crystal  symmetry  method  calculated Eg [eV]
Lu2RuO5  Pnma  r2SCAN  0.71
Mg2La2Te5  #137  r2SCAN  0.98
Sn2Cs2Se3  #198  r2SCAN  2.22
In2TeSe2  #109  G0W0 with spin-orbit coupling  2.49